First-principles data

Eu1 O6 Sc4(001) in Cmcm by r2SCAN meta-GGA -> surface energy γ 1.13 J m-2
ordered In0.5Al0.5N in Pna2_1 by the RPA on the rivals' mixture (on r2SCAN's orbitals) -> RPA energy with respect to decomposition products 17 meV/atom